With SevenNet-0 (machine-learned potential), we obtain for a substitutional Cd impurity at the Zn site (Cd_{Zn}) (site 1 of 2) in MgZn₄O₅ (No. 71) (substitution level 1/20) a substitution energy of 1.08 eV.